Simulation summary

single Ge atom adsorbed on Ru(10-10); PBEsol; shortest adatom–Ru bond length at the saddle point of the hop with the lowest activation energy: 2.35 angstrom; Δz from the clean surface's topmost atom, at the saddle point of the hop with the lowest activation energy: 1.51 angstrom; Bader partial charge at the lowest-barrier hop's transition state: 0.14 e; magnitude of the Hirshfeld atomic spin population N↑ − N↓ of the adatom at the easiest hop's saddle point: 0.00 Bohr magnetons